First-principles data

According to r2SCAN, BaMg$_2$P$_2$ (space group P$\bar{3}$m1, #164) has a formation energy of -1.13 eV per atom.

At the r2SCAN level, As$_3$PTe$_6$ (space group Pm, #6) (remark: doubtful: it includes the strain energy of another functional's geometry) shows a formation energy of 0.07 eV per atom.

According to PBEsol, Hf3SrBaSe8 (space group Cm, #8) has a formation energy of -1.51 eV per atom.

At the optB86b-vdW level, Zr$_4$PtAg (space group P4/mmm, #123) (remark: doubtful: it includes the strain energy of another functional's geometry) shows a formation energy of -0.43 eV per atom.

According to PET-OMat-S (machine-learned potential), BaLaNaS$_3$ (space group Cmcm, #63) has a formation energy of -1.82 eV per atom.

According to LDA, In$_4$AlAs$_2$NSb$_2$ (space group Cm, #8) (remark: doubtful: it includes the strain energy of another functional's geometry) has a formation energy of -0.10 eV per atom.

At the r2SCAN-L level, Cd$_5$SSe$_4$ (space group R3m, #160) shows a formation energy of -0.72 eV per atom.

At the HSE06 level, YNi$_2$GeAs (space group I4mm, #107) shows a formation energy of -0.87 eV per atom.

According to PBEsol, Cs$_2$HgF$_5$ (space group P4/mmm, #123) has a formation energy of -2.01 eV per atom.

At the r2SCAN level, KAlS2 (space group Ama2) shows a formation energy of -1.49 eV per atom.

According to SevenNet-l3i5 (machine-learned potential), MnHgSeTe (space group Cm, #8) (remark: doubtful) has a formation energy of -0.22 eV per atom.

According to MACE-MPA-0 (machine-learned potential), Ti$_2$TaZrN$_4$ (space group I4/mmm, #139) has a formation energy of -1.53 eV per atom.

At the LDA level, SnHgSe$_2$ (space group R3m, #160) (remark: doubtful: it includes the strain energy of another functional's geometry) shows a formation energy of -0.16 eV per atom.

According to PBEsol, LaZrAu$_2$Ge$_2$ (space group P$\bar{3}$m1, #164) has a formation energy of -0.74 eV per atom.

According to r2SCAN+D3(BJ), Ti$_2$Pt$_3$ (space group C2/m, #12) (remark: doubtful: it includes the strain energy of another functional's geometry) has a formation energy of -0.99 eV per atom.

According to SCAN, NbTiPd2Cu2Al2 (space group P-4m2) has a formation energy of -0.55 eV per atom.